{"compound": "yttrium bismuth oxide YBi3O6", "space_group": "No. 13", "method": "r2SCAN+U", "density [g/cm³]": 7.81, "energy above competing phases [meV/atom]": 27}
{"compound": "Na2NbF6", "space_group": "P-31m", "method": "r2SCAN", "density [g/cm³]": 3.48, "energy above competing phases [meV/atom]": 18, "cohesive energy [eV/atom]": 4.74}
{"compound": "W3Si8N14", "space_group": "No. 187", "method": "r2SCAN", "density [g/cm³]": 6.03, "energy above competing phases [meV/atom]": 73, "cohesive energy [eV/atom]": 6.19}
{"compound": "CuMg8Hg2MoTe12", "space_group": "No. 1", "method": "r2SCAN+rVV10", "density [g/cm³]": 4.85, "energy above competing phases [meV/atom]": 127, "cohesive energy [eV/atom]": 2.97}
{"compound": "Ca7MnTaW7O32", "space_group": "No. 1", "method": "r2SCAN+U+rVV10", "density [g/cm³]": 6.42, "energy above competing phases [meV/atom]": 42}
{"compound": "Ag4MgCd8In3Se15I", "space_group": "No. 6", "method": "HSEsol", "density [g/cm³]": 5.60, "energy above competing phases [meV/atom]": 27}
{"compound": "Cs4HfIn4SiP8", "space_group": "No. 23", "method": "r2SCAN+rVV10", "density [g/cm³]": 4.54, "energy above competing phases [meV/atom]": 34, "cohesive energy [eV/atom]": 3.56}
{"compound": "rubidium tantalum niobium oxide RbTaNb2O8", "space_group": "No. 15", "method": "r2SCAN+rVV10", "density [g/cm³]": 5.72, "energy above competing phases [meV/atom]": 38, "cohesive energy [eV/atom]": 6.70}
{"compound": "NaSr3Be3(BO3)3F4", "space_group": "No. 160", "method": "r2SCAN", "density [g/cm³]": 3.52, "energy above competing phases [meV/atom]": 44, "cohesive energy [eV/atom]": 6.01}
{"compound": "LiGe4Se", "space_group": "No. 164", "method": "r2SCAN+rVV10", "density [g/cm³]": 4.70, "energy above competing phases [meV/atom]": 45, "cohesive energy [eV/atom]": 3.79}
{"compound": "TaPd", "space_group": "P4/nmm", "method": "r2SCAN", "density [g/cm³]": 14.56, "energy above competing phases [meV/atom]": -10, "cohesive energy [eV/atom]": 6.40, "states at Fermi level [per eV per atom]": 0.48}
{"compound": "Mo-Fe-Sn compound MoFeSn", "space_group": "No. 216", "method": "r2SCAN", "density [g/cm³]": 9.00, "energy above competing phases [meV/atom]": 228, "cohesive energy [eV/atom]": 4.29}
{"compound": "calcite-type InBO3", "space_group": "R-3c", "method": "r2SCAN", "density [g/cm³]": 5.50, "energy above competing phases [meV/atom]": -90, "cohesive energy [eV/atom]": 5.71}
{"compound": "zirconium thallium oxide Zr2TlO", "space_group": "No. 164", "method": "r2SCAN", "density [g/cm³]": 9.22, "energy above competing phases [meV/atom]": 228, "cohesive energy [eV/atom]": 5.37, "states at Fermi level [per eV per atom]": 0.51}
{"compound": "Pa-Fe compound PaFe", "space_group": "No. 63", "system": "non-spin-polarized", "method": "r2SCAN+rVV10", "density [g/cm³]": 13.54, "cohesive energy [eV/atom]": 5.91, "states at Fermi level [per eV per atom]": 0.766}
{"compound": "MnTi7O16", "space_group": "Pmm2", "method": "r2SCAN", "density [g/cm³]": 3.97, "energy above competing phases [meV/atom]": 16, "cohesive energy [eV/atom]": 6.54}
{"compound": "lanthanum palladium germanide La3Pd4Ge4", "space_group": "No. 71", "method": "r2SCAN+rVV10", "density [g/cm³]": 8.10, "energy above competing phases [meV/atom]": 0, "cohesive energy [eV/atom]": 5.22, "states at Fermi level [per eV per atom]": 0.63}
{"compound": "lead bismuth telluride Pb3BiTe4", "space_group": "No. 221", "method": "r2SCAN+rVV10", "density [g/cm³]": 8.14, "energy above competing phases [meV/atom]": 54, "cohesive energy [eV/atom]": 3.08, "states at Fermi level [per eV per atom]": 0.39}
{"compound": "calcium zirconium oxide Ca2ZrO4", "space_group": "No. 61", "method": "r2SCAN", "density [g/cm³]": 4.01, "energy above competing phases [meV/atom]": 43, "cohesive energy [eV/atom]": 6.48}
{"compound": "Ca3Al2Ge3O12", "space_group": "No. 230", "method": "r2SCAN", "density [g/cm³]": 4.36, "energy above competing phases [meV/atom]": -53, "cohesive energy [eV/atom]": 5.74, "experiment": "density 4.37 g/cm³ (garnet, powder, buoyancy in n-octane)"}
{"compound": "palladium indium telluride PdInTe4", "space_group": "No. 2", "method": "r2SCAN+rVV10", "density [g/cm³]": 7.39, "energy above competing phases [meV/atom]": 57, "cohesive energy [eV/atom]": 3.15, "states at Fermi level [per eV per atom]": 0.39}
{"compound": "Ni-Ta-Al compound Ni2TaAl", "space_group": "No. 225", "method": "r2SCAN", "density [g/cm³]": 10.34, "energy above competing phases [meV/atom]": 13, "cohesive energy [eV/atom]": 5.69, "states at Fermi level [per eV per atom]": 0.51}
{"compound": "rock-salt nickel(II) oxide", "method": "r2SCAN", "density [g/cm³]": 6.88, "energy above competing phases [meV/atom]": -60, "cohesive energy [eV/atom]": 4.91, "experiment": "density 6.898 g/cm³ (bunsenite), cohesive energy 219 kcal/mol"}
{"compound": "cobalt copper aluminum germanide Co21Cu6Al25Ge2", "space_group": "No. 65", "method": "r2SCAN", "density [g/cm³]": 6.39, "energy above competing phases [meV/atom]": 25, "cohesive energy [eV/atom]": 4.52, "states at Fermi level [per eV per atom]": 0.27}
{"compound": "Pa2SnO6", "space_group": "P-1", "method": "r2SCAN", "density [g/cm³]": 8.66, "energy above competing phases [meV/atom]": 56, "cohesive energy [eV/atom]": 6.92}
{"compound": "Zr-Rh-Al compound ZrRhAl2", "space_group": "No. 63", "method": "r2SCAN", "density [g/cm³]": 6.12, "energy above competing phases [meV/atom]": 46, "cohesive energy [eV/atom]": 5.42, "states at Fermi level [per eV per atom]": 0.52}
{"compound": "antimony sulfobromide", "space_group": "No. 62", "method": "r2SCAN+rVV10", "density [g/cm³]": 4.82, "energy above competing phases [meV/atom]": -45, "cohesive energy [eV/atom]": 2.95, "experiment": "density 4.94 g/cm³ (298 K, X-ray)"}
{"compound": "Sr-Pd compound Sr3Pd", "space_group": "No. 14", "method": "r2SCAN+rVV10", "density [g/cm³]": 3.95, "cohesive energy [eV/atom]": 2.90, "states at Fermi level [per eV per atom]": 0.578}
{"compound": "strontium lanthanum nitride Sr2LaN2", "space_group": "No. 166", "method": "r2SCAN+rVV10", "density [g/cm³]": 4.59, "energy above competing phases [meV/atom]": 12, "cohesive energy [eV/atom]": 4.60, "states at Fermi level [per eV per atom]": 0.17}
{"compound": "Fe3CuAl4", "space_group": "P4/mmm", "method": "r2SCAN", "density [g/cm³]": 5.49, "energy above competing phases [meV/atom]": 29, "cohesive energy [eV/atom]": 4.25, "states at Fermi level [per eV per atom]": 0.31}
{"compound": "Mn(TeO4)(TeO3)", "space_group": "No. 147", "method": "r2SCAN+U+rVV10", "density [g/cm³]": 4.97, "energy above competing phases [meV/atom]": 244}
{"compound": "NaY3SiS7", "space_group": "No. 173", "method": "r2SCAN", "density [g/cm³]": 3.66, "energy above competing phases [meV/atom]": 60, "cohesive energy [eV/atom]": 5.09, "experiment": "density 3.821 g/cm³ (hexagonal, single crystal, calculated from cell, X-ray)"}